Simulation summary

Task: estimate the HSE06 result for NiAu₂AlO₆ (C2/c).
Answer: calculated E_g^dir 2.32 eV and calculated band gap in the presence of spin-orbit coupling 2.26 eV

Q: What does HSE06 give for KNaS₃ (Cmc2₁)?
A: The calculated E_g^dir is 2.43 eV and the calculated band gap in the presence of spin-orbit coupling is 2.34 eV.

Q: What does HSE06 give for BaTm2O4 (Pnma) (remark: 4f levels left out)?
A: The calculated E_g^dir is 4.81 eV.

Q: What does HSE06 give for MgNi₂O₄ (Pmmn)?
A: The calculated E_g^dir is 1.50 eV.

Q: What does HSE06 give for V3O5F (P-1)?
A: The calculated E_g^dir is 1.71 eV.

Task: estimate the HSE06 result for C₄H₁₂AlN (P2₁/c).
Answer: calculated E_g^dir 6.68 eV and calculated band gap in the presence of spin-orbit coupling 6.50 eV

Task: estimate the GW (G₀W₀@r2SCAN) result for BaFeF₄ (Cmc2₁).
Answer: calculated E_g^dir 5.23 eV, calculated band gap in the presence of spin-orbit coupling 5.23 eV, Z(VBM) 0.73 and Z_CBM 0.81

Task: estimate the HSE06 result for BaSrPdF₆ (Aea2).
Answer: calculated E_g^dir 4.04 eV and calculated band gap in the presence of spin-orbit coupling 3.96 eV